First-principles data

r2SCAN+rVV10 run on Ba2Zn4Mn2As2Te5 (I-4m2), temperature: 800, phases: crystal finished: crystal volume V at T = 800 K from ab initio MD = 28.46 A^3/atom